Calculated properties

Formula	Space group	Case	Functional	Density of electronic states g(E) within roughly 0.2 eV on either side of the Fermi level [states/eV per atom]
YNi2CuGa4	R-3m	(11-20) facet, d_slab = 4.1 Å	vdW-DF2	0.660